Calculated properties

## Cu3AsS4 in I-42m, Te_As defect, 1 in 5
PET-OMat-S (machine-learned potential) results
energy of substitution: 1.01 eV

## FrTl2Cl3 in I4/mmm, (100)-oriented surface, 4.7 Å film
N12-SX results
VBM depth below vacuum: 5.98 eV